Simulation summary

[DFT-r2SCAN] monoclinic TmK3F6 (No. 14): shortest Tm–F bond length = 2.13 Å, shortest K–F bond length = 2.56 Å
[DFT-r2SCAN] AgCuPdO4 (Imma): shortest Cu–O bond length = 1.91 Å, shortest Pd–O bond length = 2.01 Å, shortest Ag–O bond length = 2.17 Å
[DFT-r2SCAN] monoclinic Zn3Ti4Zr2C3 (No. 15): shortest Ti–C bond length = 2.09 Å, shortest Zr–C bond length = 2.31 Å, distance between nearest zinc atoms = 2.70 Å
[DFT-r2SCAN] Er4RhIn (F-43m): shortest Er–Rh bond length = 2.78 Å, distance between nearest indium atoms = 3.16 Å, shortest Er–In bond length = 3.19 Å
[r2SCAN+rVV10] monoclinic CeCsS2F (No. 11): shortest Ce–F bond length = 2.13 Å, shortest Ce–S bond length = 2.69 Å, shortest Cs–F bond length = 2.89 Å
[r2SCAN+rVV10] AgGeTe2 (Pmn21): shortest Ge–Te bond length = 2.61 Å, shortest Ag–Te bond length = 2.74 Å
[r2SCAN+rVV10] rhombohedral Au3KRb2As2 (No. 166): shortest Au–As bond length = 2.50 Å, shortest Rb–As bond length = 3.35 Å, shortest K–Au bond length = 3.86 Å
[DFT-r2SCAN] rhombohedral MnY3Ca3S8 (No. 166): shortest Mn–S bond length = 2.66 Å, shortest Y–S bond length = 2.75 Å, shortest Ca–S bond length = 2.81 Å
[r2SCAN+rVV10] monoclinic Np2In3YTe6 (No. 12): shortest Y–Te bond length = 3.09 Å, shortest Np–Te bond length = 3.15 Å, shortest In–Te bond length = 3.37 Å
[DFT-r2SCAN] tetragonal Pt2HfCa (No. 123): shortest Hf–Pt bond length = 2.79 Å, shortest Ca–Pt bond length = 3.17 Å
[DFT-r2SCAN] orthorhombic Eu3LaSi4 (No. 25): distance between nearest silicon atoms = 2.45 Å, shortest Eu–Si bond length = 3.13 Å, shortest La–Si bond length = 3.14 Å
[r2SCAN+U] Cs2HgNpBr6 (Pmmn): shortest Np–Br bond length = 2.76 Å, shortest Hg–Br bond length = 3.63 Å, shortest Cs–Br bond length = 3.66 Å
[DFT-r2SCAN] Ta3NbC (C2/m): shortest Ta–C bond length = 2.13 Å, shortest Ta–Nb bond length = 2.73 Å
[r2SCAN+U] monoclinic PuEuBa2O6 (No. 14): shortest Pu–O bond length = 2.14 Å, shortest Eu–O bond length = 2.30 Å, shortest Ba–O bond length = 2.69 Å
[DFT-r2SCAN] BaTm2ZnO5 (Pnma): shortest Zn–O bond length = 1.97 Å, shortest Tm–O bond length = 2.25 Å, shortest Ba–O bond length = 2.70 Å
[r2SCAN+rVV10] orthorhombic AmCuTlSe3 (No. 63): shortest Cu–Se bond length = 2.40 Å, shortest Am–Se bond length = 2.83 Å, shortest Tl–Se bond length = 3.27 Å